{"formula": "Al2Ca3Sb4", "sg": "Pnnm", "xc": "r²SCAN+SOC", "valence-band spin splitting [meV]": 0.00, "k-linear spin-splitting coefficient of the valence band [eV Å]": 0.00, "magnitude of the conduction-band spin splitting [meV]": 0.00, "conduction-band spin-splitting constant α [eV Å]": 0.00}